Relaxed structures from a DFT study of a Si vacancy near the interface of HfO2 on Si(001)

They can include metastable forms and reference structures, such as a clean host or a free molecule. Learned potentials proposed many of the starting structures, and made any amorphous part.

A periodic cell (H4Hf39O90Si103, charge -2), relaxed in r2SCAN:
236
Lattice="10.8885 0 0 0 10.8885 0 -0.3885 -0.5417 31.6355" pbc="T T T"
H 2.446 7.113 0.089
O 1.196 9.313 0.23
Si 7.584 8.418 0.331
O 1.195 4.318 0.401
Si 5.188 10.613 0.398
Si 0.021 10.465 0.461
Si 2.342 3.149 0.606
Si 7.318 3.124 0.68
Si 5.761 4.982 0.734
Si 10.794 5.281 0.785
Si 1.991 8.155 1.068
Si 1.211 1.297 1.68
Si 9.271 9.311 1.675
Si 6.416 1.273 1.781
Si 9.227 3.925 1.839
Si 6.718 6.782 1.863
Si 3.801 9.407 1.907
Si 3.899 4.182 1.983
Si 0.582 6.903 2.506
Si 7.992 10.801 2.978
Si 10.701 2.571 3.118
Si 2.517 -0.01 3.218
Si 8.085 5.42 3.236
Si 5.272 8.075 3.202
Si 5.186 2.671 3.256
Si 2.44 5.519 3.314
Si 9.726 6.729 4.291
Si 1.113 9.343 4.371
Si 6.716 9.465 4.448
Si 9.354 1.206 4.467
Si 1.221 3.927 4.531
Si 6.67 4.023 4.522
Si 3.918 1.261 4.593
Si 3.911 6.773 4.625
Si 8.235 8.112 5.671
Si 8.049 2.629 5.843
Si 10.787 10.767 5.806
Si 2.587 2.626 5.929
Si 10.803 5.344 5.868
Si 5.323 5.38 5.897
Si 2.554 8.205 5.876
Si 5.354 10.787 5.872
Si 6.8 6.775 7.112
Si 1.194 1.267 7.225
Si 6.687 1.287 7.236
Si 9.415 4.002 7.207
Si 1.261 6.745 7.231
Si 3.978 9.458 7.242
Si 9.427 9.457 7.205
Si 3.954 4.021 7.268
Si 8.07 5.393 8.538
Si 5.391 8.097 8.533
Si 2.601 -0.062 8.569
Si 8.054 -0.082 8.592
Si 5.325 2.647 8.61
Si 10.773 2.666 8.589
Si 2.607 5.397 8.629
Si 10.763 8.09 8.591
Si 9.419 1.309 9.946
Si 6.71 4.056 9.916
Si 4.029 6.75 9.946
Si 1.262 9.461 9.933
Si 3.929 1.289 9.962
Si 1.23 4.02 9.984
Si 9.407 6.722 9.962
Si 6.672 9.454 9.965
Si 5.28 -0.07 11.326
Si -0.079 -0.042 11.289
Si 8.072 2.715 11.284
Si 5.359 5.368 11.326
Si 2.637 8.117 11.295
Si 8.007 8.056 11.315
Si 2.591 2.651 11.35
Si -0.117 5.385 11.359
Si 9.406 9.467 12.549
Si 6.631 1.4 12.58
Si 3.983 4.01 12.683
Si 9.411 4.031 12.747
Si 1.3 6.751 12.673
Si 3.931 9.458 12.744
Si 1.24 1.297 12.751
Si 6.673 6.703 12.762
Si 8.032 0.016 13.774
Si -0.14 8.132 13.924
Si -0.081 2.701 14.131
Si 5.318 2.674 14.096
Si 2.689 5.391 14.057
Si 5.267 8.06 14.104
Si 2.589 -0.054 14.158
Si 8.043 5.347 14.168
Si 6.72 9.575 15.13
Si 9.283 1.296 15.27
Si 9.511 6.755 15.377
Si 1.161 9.407 15.415
Si 4.002 1.29 15.538
Si 1.348 4.078 15.486
Si 6.634 4.008 15.581
Si 3.962 6.703 15.605
Si 8.155 8.33 16.417
Si 2.025 7.599 16.636
Si 10.362 10.589 16.552
Si 5.59 -0.028 16.731
Si 0.37 5.851 16.697
Si 7.726 2.276 16.753
Si 2.943 2.949 16.867
Si 5.175 5.191 17.087
O 9.214 9.473 17.197
O 6.683 1.09 17.305
O 7.028 7.643 17.329
O 4.061 4.005 17.556
H 8.427 2.816 17.945
O 10.604 0.426 18.016
H 2.217 8.02 18.042
O 5.037 9.892 17.96
O -0.002 5.419 18.212
O 2.351 2.32 18.257
O 5.75 5.759 18.519
Hf 5.993 8.009 19.014
Hf 9.233 10.251 19.307
O 7.72 9.005 19.404
Hf 1.008 1.417 19.455
O 1.691 10.316 19.547
O 3.928 7.915 19.582
Hf 3.7 10.027 19.712
O 10.584 2.857 19.776
O 8.091 0.92 19.888
O 4.346 1.093 19.919
O 8.599 6.17 19.862
Hf 10.133 4.879 19.966
O 5.986 3.039 20.058
Hf 3.948 3.201 20.219
O 10.113 8.774 20.323
O 2.487 4.592 20.481
Hf 6.845 4.98 20.46
O 5.501 9.762 20.637
O 8.521 3.798 20.662
O 6.528 7.144 20.73
O 10.495 0.402 20.779
Hf 6.256 0.928 20.791
O 2.093 2.002 21.062
O 4.823 5.092 21.056
Hf 3.351 6.655 21.15
Hf 8.38 7.881 21.188
Hf 9.223 2.03 21.391
O 0.351 5.315 21.548
Hf 0.87 9.617 21.491
O 1.532 7.681 21.581
O 2.966 10.103 21.641
O 7.645 9.927 21.89
O 7.331 1.959 22.205
O 4.034 2.927 22.245
Hf 1.673 3.851 22.294
O 4.443 7.699 22.336
O 9.15 6.398 22.439
O 6.914 4.983 22.504
O 5.239 0.515 22.648
O -0.216 2.863 22.557
Hf 3.194 0.904 22.761
Hf 5.706 9.165 22.777
O 3.035 5.473 22.944
O 10.213 8.785 22.881
Hf 0.175 6.803 23.02
Hf 5.023 4.579 23.238
O 7.421 8 23.249
O 1.089 -0.175 23.252
O 9.243 0.806 23.42
O 2.044 2.315 23.694
Hf 8.632 9.795 23.737
Hf 7.857 6.043 24.049
Hf 0.215 1.539 24.116
Hf 6.804 1.532 24.135
O 0.863 5.081 24.08
O 1.652 7.773 24.343
O 5.966 3.275 24.38
O 6.691 10.401 24.416
O 3.302 -0.187 24.506
O 5.754 6.032 24.526
O 4.973 8.654 24.758
O 9.945 6.699 24.862
Hf 2.616 6.034 24.984
O 3.684 4.295 25.126
O 8.551 4.467 25.27
Hf 1.639 9.621 25.284
O 5.15 1.377 25.646
O 0.248 2.92 25.566
O 8.839 9.668 25.727
O 0.728 0.465 25.808
O 8 1.566 25.801
Hf 10.535 4.869 25.824
O 7.668 7.108 25.846
Hf 4.748 10.321 25.935
Hf 5.692 7.312 26.103
Hf 4.391 3.039 26.456
O 3.681 6.903 26.476
O 1.431 5.74 26.584
Hf 9.427 7.825 26.603
O 0.341 8.773 26.696
O 3.015 9.548 26.789
Hf 7.84 3.319 26.933
O 5.978 4.19 26.928
O 6.19 9.223 27.068
Hf 8.007 -0.117 27.362
Hf 0.487 1.891 27.4
O 2.514 2.74 27.375
O 9.821 3.473 27.411
O 9.905 6.065 27.56
O 9.806 0.575 27.885
O 4.483 0.328 27.974
O 7.095 1.708 28.072
O 6.11 6.749 28.1
Hf 2.454 6.778 28.177
O 8.92 8.97 28.225
O 1.426 0.288 28.558
O 3.73 5.301 28.631
Hf -0.093 9.789 28.746
O 4.745 2.957 28.793
O 7.846 4.351 28.8
Hf 5.881 4.916 28.925
Hf 3.07 9.988 28.858
O 1.569 8.531 29.02
O 0.554 3.049 29.141
Hf 10.17 4.726 29.105
O 4.172 8.292 29.094
O 6.884 -0.465 29.215
Hf 2.533 3.682 29.2
O 1.276 5.451 29.208
Hf 6.202 8.477 29.212
Hf 5.636 1.172 29.335
O 7.388 7.357 30.421
O 10.223 10.301 30.537
O 4.275 -0.131 30.579
H 7.102 2.285 30.806
O 2.733 2.519 30.799
O 5.282 4.892 30.804
O 9.838 5.25 30.976
O 5.88 8.926 31.45

A periodic cell (H4Hf39O90Si103, charge -2), relaxed in r2SCAN:
236
Lattice="10.8885 0 0 0 10.8885 0 -0.3885 -0.5417 31.6355" pbc="T T T"
O 1.352 9.41 0.106
O 1.25 4.137 0.256
Si 7.624 8.406 0.412
Si 0.186 10.543 0.405
Si 5.373 10.756 0.431
Si 2.488 3.099 0.578
Si 2.425 8.283 0.642
Si 0.045 5.172 0.711
Si 6.037 5.092 0.922
Si 7.667 3.372 1.034
Si 9.348 9.505 1.639
Si 1.262 1.351 1.69
Si 6.599 1.417 1.817
Si 4.068 4.162 1.942
Si 1.2 6.792 1.916
Si 3.946 9.531 1.872
Si 6.981 6.891 2.137
Si 9.43 4.351 2.304
Si 8.008 -0.029 3.075
Si 10.511 8.028 3.12
Si 2.499 -0.031 3.178
Si 10.766 2.638 3.174
Si 5.3 8.135 3.2
Si 5.254 2.672 3.311
Si 2.596 5.445 3.251
Si 8.912 6.345 3.882
Si 6.739 4.144 4.441
Si 9.346 1.299 4.507
Si 1.223 4.004 4.547
Si 1.067 9.417 4.451
Si 6.652 9.513 4.508
Si 3.867 1.289 4.579
Si 3.931 6.788 4.596
Si 10.545 5.388 5.652
Si 7.973 7.932 5.651
Si 7.937 2.668 5.837
Si 5.261 -0.069 5.887
Si 2.532 2.648 5.933
Si 5.271 5.322 5.874
Si 2.467 8.111 5.862
Si 10.656 10.781 5.861
Si 1.066 6.683 7.137
Si 9.283 9.333 7.132
Si 1.13 1.271 7.224
Si 6.622 1.288 7.239
Si 9.348 4.011 7.16
Si 6.614 6.744 7.179
Si 3.868 9.45 7.211
Si 3.89 4.015 7.273
Si 7.99 5.379 8.522
Si 2.52 -0.071 8.566
Si 5.261 2.643 8.616
Si 10.67 2.656 8.564
Si 2.465 5.369 8.57
Si 5.23 8.072 8.555
Si 10.667 8.063 8.556
Si 7.96 10.74 8.55
Si 9.325 1.265 9.906
Si 6.644 4.044 9.917
Si 3.874 6.719 9.934
Si 9.321 6.702 9.948
Si 1.167 9.439 9.907
Si 6.567 9.426 9.948
Si 3.86 1.276 9.954
Si 1.136 3.992 9.966
Si 5.204 -0.088 11.321
Si 10.723 -0.062 11.267
Si 2.511 2.634 11.335
Si 7.996 2.681 11.269
Si 5.26 5.355 11.301
Si 10.686 5.362 11.346
Si 7.916 8.035 11.298
Si 2.53 8.099 11.294
Si 9.321 9.446 12.532
Si 6.559 1.378 12.576
Si 1.162 1.275 12.733
Si 3.906 3.989 12.671
Si 9.336 4.002 12.735
Si 1.211 6.725 12.671
Si 6.585 6.682 12.744
Si 3.852 9.435 12.731
Si 7.964 -0.002 13.771
Si 10.663 8.11 13.914
Si 2.517 -0.073 14.144
Si -0.148 2.682 14.122
Si 5.247 2.656 14.086
Si 7.964 5.323 14.15
Si 2.62 5.372 14.051
Si 5.195 8.042 14.097
Si 6.659 9.551 15.125
Si 9.222 1.276 15.267
Si 9.44 6.726 15.369
Si 1.092 9.383 15.396
Si 3.94 1.265 15.529
Si 1.289 4.053 15.483
Si 6.568 3.988 15.572
Si 3.899 6.682 15.603
Si 8.102 8.313 16.412
Si 10.311 10.572 16.546
Si 1.959 7.58 16.627
Si 5.536 -0.048 16.725
Si 7.664 2.259 16.745
Si 0.309 5.828 16.689
Si 2.896 2.93 16.862
Si 5.124 5.174 17.089
O 9.163 9.457 17.196
O 6.623 1.074 17.304
O 6.985 7.631 17.34
O 4.013 3.984 17.56
H 8.364 2.804 17.938
O 10.576 0.399 18.016
H 2.151 8.007 18.034
O 4.997 9.873 17.964
O -0.046 5.398 18.213
O 2.317 2.293 18.255
O 5.709 5.736 18.522
Hf 5.964 7.993 19.023
Hf 9.213 10.227 19.309
O 7.698 8.984 19.417
Hf 0.985 1.395 19.458
O 3.9 7.897 19.591
O 1.67 10.296 19.554
Hf 3.679 10.01 19.712
O 10.564 2.837 19.787
O 8.077 0.898 19.896
O 4.329 1.075 19.933
O 8.58 6.151 19.875
Hf 10.116 4.859 19.975
O 5.971 3.02 20.062
Hf 3.935 3.182 20.225
O 10.093 8.753 20.333
O 2.477 4.579 20.494
Hf 6.826 4.959 20.463
O 5.481 9.74 20.641
O 8.504 3.78 20.672
O 6.506 7.122 20.736
O 10.478 0.381 20.787
Hf 6.242 0.904 20.797
O 2.082 1.99 21.062
O 4.812 5.074 21.07
Hf 3.337 6.637 21.159
Hf 8.359 7.857 21.189
Hf 9.21 2.012 21.397
Hf 0.855 9.6 21.496
O 0.339 5.295 21.559
O 1.52 7.664 21.595
O 2.95 10.083 21.643
O 7.619 9.914 21.905
O 7.316 1.945 22.213
O 4.034 2.908 22.254
Hf 1.666 3.836 22.303
O 4.429 7.684 22.348
O 9.143 6.385 22.449
O 6.903 4.965 22.513
O -0.224 2.844 22.566
O 5.234 0.494 22.654
Hf 3.188 0.882 22.76
Hf 5.692 9.144 22.789
O 10.208 8.772 22.895
O 3.032 5.46 22.957
Hf 0.169 6.788 23.029
Hf 5.014 4.566 23.248
O 1.091 -0.193 23.258
O 7.41 7.982 23.256
O 9.237 0.783 23.421
O 2.041 2.292 23.692
Hf 8.623 9.774 23.741
Hf 0.213 1.516 24.116
Hf 6.792 1.518 24.139
O 0.87 5.072 24.091
Hf 7.847 6.028 24.055
O 5.964 3.269 24.421
O 1.662 7.757 24.363
O 6.67 10.383 24.438
O 3.324 -0.228 24.498
O 5.748 6.013 24.547
O 4.979 8.602 24.788
O 9.951 6.688 24.87
Hf 2.624 6.026 25.004
O 3.678 4.276 25.117
O 8.56 4.451 25.258
Hf 1.667 9.605 25.295
O 5.149 1.358 25.637
O 0.276 2.904 25.564
O 8.841 9.647 25.729
O 0.756 0.446 25.804
O 7.999 1.552 25.795
Hf 10.539 4.849 25.822
O 7.672 7.081 25.861
Hf 4.787 10.292 25.927
Hf 5.702 7.275 26.154
Hf 4.429 3.044 26.434
O 3.694 6.841 26.54
O 1.441 5.708 26.604
Hf 9.432 7.807 26.609
O 0.346 8.767 26.708
O 3.055 9.532 26.802
Hf 7.828 3.322 26.921
O 5.975 4.218 26.953
O 6.217 9.211 27.083
Hf 8.024 -0.114 27.359
Hf 0.516 1.87 27.387
O 2.569 2.744 27.385
O 9.818 3.426 27.391
O 9.906 6.036 27.552
O 9.839 0.55 27.865
O 4.506 0.35 27.971
O 7.117 1.715 28.068
Hf 2.438 6.723 28.224
O 6.151 6.743 28.161
O 8.933 8.951 28.239
O 1.459 0.267 28.551
Hf -0.061 9.777 28.727
O 7.873 4.34 28.783
O 3.745 5.317 28.81
O 4.8 2.989 28.853
Hf 3.123 9.971 28.861
Hf 5.91 4.912 29.015
O 1.62 8.513 28.996
O 0.575 3.006 29.115
Hf 10.143 4.657 29.079
O 6.933 -0.443 29.214
Hf 2.544 3.647 29.22
O 1.247 5.411 29.22
O 4.282 8.36 29.166
Hf 5.638 1.173 29.321
Hf 6.301 8.486 29.251
O 7.455 7.368 30.501
O 10.235 10.336 30.516
O 4.384 -0.083 30.6
O 2.834 2.417 30.753
O 5.587 4.938 30.955
O 9.792 5.052 30.965
H 2.676 7.089 31.094
H 7.716 2.63 31.228
O 6.04 9.024 31.52

A periodic cell (H4Hf39O90Si103, charge -1, net moment 1 μB), relaxed in r2SCAN:
236
Lattice="10.8885 0 0 0 10.8885 0 -0.3885 -0.5417 31.6355" pbc="T T T"
O 1.346 9.335 0.134
O 1.265 4.194 0.289
Si 7.7 8.372 0.431
Si 0.19 10.476 0.408
Si 5.355 10.657 0.437
Si 2.462 3.098 0.565
Si 0.017 5.188 0.701
Si 2.335 8.178 0.747
Si 7.507 3.174 0.78
Si 5.982 5.017 0.834
Si 1.305 1.289 1.648
Si 9.368 9.49 1.721
Si 6.529 1.331 1.816
Si 4.025 4.174 1.927
Si 3.95 9.426 1.884
Si 9.366 3.997 1.987
Si 1.02 6.8 2.083
Si 6.968 6.766 2.11
Si 7.998 -0.017 3.081
Si 10.773 2.519 3.108
Si 2.578 -0.018 3.16
Si 5.351 8.084 3.243
Si 5.248 2.689 3.263
Si 2.555 5.459 3.256
Si 10.402 8.109 3.391
Si 8.442 5.447 3.643
Si 9.349 1.281 4.52
Si 1.138 4.001 4.469
Si 1.108 9.508 4.451
Si 6.678 9.528 4.528
Si 3.868 1.345 4.583
Si 6.696 4.063 4.564
Si 3.91 6.793 4.604
Si 10.364 5.348 5.525
Si 8.14 8.131 5.727
Si 2.451 8.149 5.849
Si 5.243 -0.052 5.884
Si 10.699 -0.048 5.895
Si 7.957 2.614 5.902
Si 2.495 2.714 5.916
Si 5.293 5.414 5.915
Si 0.957 6.732 7.038
Si 1.146 1.336 7.247
Si 9.311 4.031 7.183
Si 6.7 6.847 7.154
Si 3.852 9.474 7.215
Si 9.301 9.497 7.236
Si 6.574 1.295 7.273
Si 3.875 4.073 7.255
Si 2.409 5.432 8.51
Si 7.976 5.429 8.533
Si 5.247 8.118 8.543
Si 2.52 -0.034 8.574
Si 7.949 -0.049 8.628
Si 5.226 2.692 8.619
Si 10.68 2.711 8.581
Si 10.654 8.111 8.561
Si 9.319 1.354 9.947
Si 6.62 4.094 9.914
Si 3.848 6.774 9.895
Si 1.164 9.478 9.911
Si 3.849 1.315 9.966
Si 1.138 4.054 9.964
Si 9.317 6.746 9.955
Si 6.557 9.471 9.966
Si 5.197 -0.042 11.334
Si 10.715 -0.017 11.269
Si 2.501 2.68 11.336
Si 7.98 2.757 11.29
Si 5.226 5.403 11.284
Si 2.529 8.147 11.293
Si 7.907 8.076 11.304
Si 10.685 5.412 11.351
Si 9.315 9.488 12.535
Si 6.556 1.424 12.582
Si 1.154 1.317 12.735
Si 3.899 4.031 12.672
Si 9.331 4.059 12.746
Si 6.566 6.722 12.736
Si 1.214 6.769 12.672
Si 3.846 9.477 12.736
Si 7.96 0.04 13.774
Si 10.66 8.149 13.912
Si 2.509 -0.032 14.144
Si -0.158 2.722 14.125
Si 5.241 2.695 14.087
Si 2.615 5.411 14.054
Si 5.187 8.082 14.099
Si 7.952 5.373 14.151
Si 6.655 9.587 15.122
Si 9.219 1.313 15.273
Si 9.437 6.766 15.369
Si 1.089 9.417 15.394
Si 3.936 1.298 15.527
Si 1.286 4.086 15.482
Si 6.565 4.023 15.569
Si 3.896 6.717 15.605
Si 8.097 8.348 16.41
Si 10.309 10.603 16.545
Si 1.956 7.614 16.626
Si 5.531 -0.018 16.726
Si 7.658 2.293 16.749
Si 0.306 5.858 16.688
Si 2.893 2.958 16.864
Si 5.124 5.203 17.087
O 9.159 9.489 17.189
O 6.614 1.109 17.3
O 6.977 7.659 17.328
O 4.012 4.013 17.55
H 8.354 2.839 17.943
O 10.585 0.417 18.015
H 2.146 8.042 18.032
O 4.996 9.897 17.958
O -0.041 5.413 18.207
O 2.328 2.312 18.258
O 5.717 5.755 18.518
Hf 5.973 8.002 19.029
Hf 9.226 10.23 19.308
O 7.715 8.983 19.414
Hf 0.997 1.399 19.458
O 1.677 10.299 19.549
O 3.908 7.899 19.586
Hf 3.685 10.011 19.709
O 10.577 2.841 19.788
O 8.086 0.899 19.89
O 4.336 1.075 19.936
O 8.586 6.152 19.866
Hf 10.125 4.862 19.969
O 5.981 3.021 20.051
Hf 3.946 3.18 20.222
O 10.109 8.752 20.325
O 2.488 4.575 20.493
Hf 6.836 4.96 20.456
O 5.493 9.738 20.631
O 8.514 3.781 20.666
O 6.517 7.125 20.738
O 10.489 0.382 20.786
Hf 6.252 0.904 20.79
O 2.092 1.986 21.064
O 4.823 5.071 21.065
Hf 3.348 6.633 21.153
Hf 8.376 7.855 21.184
Hf 9.22 2.014 21.392
Hf 0.865 9.594 21.491
O 0.349 5.288 21.554
O 1.53 7.658 21.592
O 2.959 10.081 21.641
O 7.63 9.906 21.903
O 7.326 1.944 22.204
O 4.049 2.898 22.251
Hf 1.673 3.825 22.297
O 4.436 7.682 22.346
O 9.153 6.373 22.44
O 6.914 4.958 22.507
O -0.215 2.835 22.57
O 5.25 0.485 22.655
Hf 3.204 0.875 22.759
Hf 5.706 9.134 22.781
O 10.212 8.759 22.883
O 3.047 5.452 22.95
Hf 0.178 6.779 23.019
Hf 5.028 4.551 23.239
O 1.1 -0.213 23.265
O 7.422 7.973 23.256
O 9.24 0.777 23.421
O 2.051 2.279 23.69
Hf 8.635 9.764 23.738
Hf 7.858 6.017 24.044
Hf 0.224 1.499 24.112
Hf 6.809 1.504 24.126
O 0.883 5.058 24.081
O 5.983 3.255 24.415
O 1.669 7.746 24.362
O 6.685 10.371 24.442
O 3.337 -0.239 24.503
O 5.757 6 24.543
O 4.994 8.594 24.787
O 9.961 6.669 24.862
Hf 2.638 6.013 24.983
O 3.687 4.258 25.107
O 8.57 4.432 25.251
Hf 1.688 9.592 25.293
O 5.16 1.347 25.632
O 0.288 2.88 25.567
O 8.869 9.629 25.727
O 0.764 0.423 25.809
O 8.014 1.532 25.793
Hf 10.548 4.824 25.805
O 7.683 7.063 25.857
Hf 4.809 10.282 25.929
Hf 5.712 7.265 26.141
Hf 4.43 3.024 26.422
O 3.704 6.826 26.526
O 1.448 5.687 26.583
Hf 9.444 7.786 26.597
O 0.369 8.737 26.729
O 3.08 9.508 26.806
Hf 7.838 3.295 26.904
O 5.981 4.191 26.947
O 6.248 9.201 27.084
Hf 8.04 -0.14 27.356
Hf 0.522 1.84 27.39
O 2.574 2.716 27.38
O 9.821 3.399 27.388
O 9.919 6.009 27.541
O 9.856 0.515 27.877
O 4.53 0.333 27.981
O 7.132 1.69 28.061
Hf 2.419 6.69 28.183
O 6.176 6.726 28.153
O 8.938 8.917 28.236
O 1.475 0.234 28.565
Hf -0.034 9.738 28.717
O 7.877 4.32 28.785
O 3.743 5.298 28.768
O 4.807 2.97 28.868
Hf 3.158 9.941 28.856
Hf 5.912 4.894 28.976
O 1.662 8.476 29.009
O 0.577 2.985 29.119
Hf 10.143 4.641 29.062
O 6.961 -0.464 29.232
Hf 2.552 3.63 29.2
O 1.251 5.381 29.2
O 4.359 8.376 29.21
Hf 6.366 8.461 29.246
Hf 5.673 1.16 29.331
O 7.533 7.355 30.525
O 10.235 10.254 30.523
O 4.421 -0.108 30.632
O 2.822 2.417 30.757
H 7.343 2.354 30.922
O 5.541 4.988 30.921
O 9.813 5.105 30.95
H 2.566 6.89 31.245
O 6.08 8.955 31.583

A periodic cell (H4Hf39O90Si103, charge -1, net moment 1 μB), relaxed in r2SCAN:
236
Lattice="10.8885 0 0 0 10.8885 0 -0.3885 -0.5417 31.6355" pbc="T T T"
H 2.467 7.087 0.119
Si 7.518 8.368 0.312
O 1.174 9.257 0.266
O 1.192 4.278 0.382
Si 0.116 10.5 0.432
Si 5.171 10.601 0.395
Si 2.36 3.136 0.584
Si 7.324 3.109 0.681
Si 5.772 4.967 0.719
Si 10.791 5.233 0.759
Si 2 8.119 1.101
Si 9.125 9.599 1.515
Si 1.246 1.304 1.699
Si 6.395 1.274 1.788
Si 9.223 3.911 1.844
Si 6.705 6.761 1.88
Si 3.79 9.408 1.922
Si 3.909 4.17 1.968
Si 0.609 6.804 2.49
Si 7.946 -0.019 3.08
Si 10.705 2.571 3.122
Si 2.523 -0.008 3.245
Si 8.095 5.415 3.244
Si 5.265 8.078 3.207
Si 5.186 2.678 3.273
Si 2.465 5.483 3.327
Si 9.728 6.729 4.298
Si 1.089 9.381 4.39
Si 9.367 1.246 4.515
Si 1.22 3.919 4.548
Si 6.662 4.039 4.534
Si 6.697 9.451 4.484
Si 3.92 1.273 4.613
Si 3.902 6.786 4.636
Si 8.238 8.116 5.696
Si 10.789 -0.093 5.845
Si 5.349 -0.09 5.896
Si 8.041 2.661 5.869
Si 5.315 5.396 5.911
Si 10.814 5.358 5.877
Si 2.536 8.222 5.877
Si 2.587 2.634 5.953
Si 6.794 6.785 7.13
Si 9.413 4.03 7.223
Si 1.263 6.761 7.245
Si 9.426 9.471 7.225
Si 1.195 1.289 7.258
Si 6.688 1.3 7.254
Si 3.953 4.035 7.284
Si 3.965 9.468 7.252
Si 5.383 8.111 8.544
Si 2.6 -0.05 8.589
Si 8.052 -0.069 8.609
Si 5.323 2.66 8.626
Si 10.769 2.69 8.606
Si 2.607 5.41 8.642
Si 8.067 5.411 8.557
Si 10.762 8.101 8.606
Si 6.71 4.067 9.929
Si 1.261 9.472 9.948
Si 3.928 1.302 9.977
Si 9.418 1.325 9.958
Si 1.23 4.037 9.999
Si 9.405 6.737 9.978
Si 4.028 6.763 9.96
Si 6.665 9.468 9.975
Si 5.278 -0.058 11.338
Si -0.08 -0.028 11.298
Si 8.069 2.727 11.297
Si 5.357 5.379 11.337
Si 2.636 8.129 11.308
Si 8.002 8.07 11.325
Si 2.589 2.664 11.362
Si -0.119 5.398 11.372
Si 6.629 1.411 12.59
Si 9.404 9.481 12.555
Si 3.983 4.021 12.693
Si 1.3 6.761 12.683
Si 1.24 1.308 12.761
Si 9.411 4.041 12.757
Si 6.672 6.714 12.771
Si 3.93 9.469 12.754
Si 8.03 0.028 13.781
Si -0.142 8.142 13.927
Si -0.082 2.71 14.139
Si 5.317 2.683 14.104
Si 2.689 5.4 14.066
Si 5.266 8.069 14.112
Si 2.588 -0.045 14.165
Si 8.041 5.355 14.175
Si 6.72 9.583 15.133
Si 9.281 1.306 15.276
Si 9.512 6.762 15.379
Si 1.16 9.414 15.417
Si 4.002 1.297 15.544
Si 1.349 4.085 15.493
Si 6.634 4.015 15.586
Si 3.962 6.712 15.613
Si 8.153 8.336 16.417
Si 2.024 7.608 16.639
Si 10.361 10.594 16.55
Si 5.59 -0.022 16.734
Si 0.371 5.859 16.698
Si 7.724 2.283 16.761
Si 2.944 2.957 16.873
Si 5.177 5.197 17.089
O 9.213 9.478 17.195
O 6.681 1.096 17.309
O 7.025 7.646 17.326
O 4.063 4.011 17.559
O 10.605 0.431 18.014
H 8.425 2.824 17.952
H 2.212 8.033 18.045
O 5.036 9.894 17.958
O -0.001 5.423 18.212
O 2.363 2.328 18.269
O 5.755 5.761 18.52
Hf 5.994 8.01 19.014
Hf 9.235 10.25 19.303
O 7.723 9.004 19.402
Hf 1.007 1.415 19.452
O 1.689 10.313 19.542
O 3.928 7.911 19.575
Hf 3.697 10.022 19.706
O 10.585 2.856 19.774
O 8.091 0.917 19.884
O 4.342 1.088 19.92
O 8.598 6.171 19.856
O 5.984 3.035 20.045
Hf 10.132 4.878 19.961
Hf 3.946 3.196 20.201
O 10.116 8.771 20.315
Hf 6.843 4.978 20.449
O 2.486 4.586 20.475
O 5.501 9.758 20.63
O 8.518 3.796 20.651
O 6.528 7.145 20.731
O 10.495 0.401 20.777
Hf 6.254 0.927 20.782
O 4.822 5.088 21.047
O 2.091 1.996 21.062
Hf 3.348 6.648 21.139
Hf 8.384 7.876 21.179
Hf 9.22 2.031 21.382
O 0.352 5.309 21.543
Hf 0.869 9.612 21.482
O 1.53 7.676 21.576
O 2.964 10.098 21.636
O 7.642 9.923 21.889
O 7.327 1.962 22.197
O 4.037 2.92 22.233
Hf 1.673 3.843 22.284
O 4.439 7.693 22.327
O 9.15 6.387 22.431
O 6.913 4.97 22.496
O 5.244 0.51 22.645
O -0.217 2.858 22.554
Hf 3.199 0.902 22.747
Hf 5.708 9.153 22.759
O 3.035 5.468 22.934
O 10.206 8.776 22.871
Hf 0.174 6.798 23.009
Hf 5.02 4.567 23.221
O 7.421 7.991 23.245
O 1.084 -0.19 23.253
O 9.234 0.802 23.418
O 2.045 2.305 23.687
Hf 8.629 9.787 23.729
Hf 7.856 6.034 24.033
Hf 0.214 1.53 24.102
Hf 6.803 1.523 24.12
O 0.866 5.077 24.073
O 1.649 7.77 24.339
O 5.957 3.264 24.384
O 6.685 10.392 24.42
O 3.303 -0.198 24.497
O 5.752 6.019 24.513
O 4.973 8.637 24.746
O 9.948 6.694 24.856
Hf 2.617 6.031 24.967
O 3.68 4.29 25.106
O 8.553 4.458 25.26
Hf 1.644 9.62 25.267
O 5.151 1.363 25.634
O 0.249 2.912 25.555
O 8.842 9.658 25.724
O 0.729 0.457 25.802
O 7.998 1.555 25.797
Hf 10.538 4.861 25.809
O 7.668 7.094 25.838
Hf 4.759 10.307 25.913
Hf 5.689 7.294 26.083
Hf 4.399 3.034 26.421
O 3.683 6.887 26.471
O 1.433 5.731 26.576
Hf 9.423 7.813 26.59
O 0.342 8.77 26.704
O 3.024 9.534 26.779
Hf 7.845 3.309 26.913
O 5.981 4.18 26.919
O 6.196 9.209 27.063
Hf 8.014 -0.123 27.351
Hf 0.492 1.885 27.381
O 2.523 2.735 27.357
O 9.822 3.462 27.403
O 9.908 6.054 27.553
O 9.813 0.565 27.876
O 4.494 0.318 27.962
O 7.103 1.7 28.07
O 6.118 6.734 28.084
Hf 2.445 6.761 28.16
O 8.925 8.959 28.223
O 1.437 0.278 28.538
O 3.729 5.299 28.636
Hf -0.076 9.773 28.702
O 4.749 2.953 28.792
O 7.849 4.341 28.793
Hf 3.079 9.979 28.832
Hf 5.886 4.903 28.908
O 1.584 8.521 29.023
O 0.562 3.037 29.128
Hf 10.169 4.711 29.086
O 4.195 8.297 29.096
O 6.888 -0.477 29.218
Hf 2.541 3.67 29.177
O 1.273 5.437 29.201
Hf 6.208 8.468 29.171
Hf 5.639 1.165 29.313
O 7.375 7.333 30.418
O 10.279 10.304 30.526
O 4.281 -0.133 30.586
H 7.126 2.257 30.817
O 2.749 2.503 30.785
O 5.3 4.889 30.8
O 9.832 5.228 30.97
O 5.859 8.898 31.474
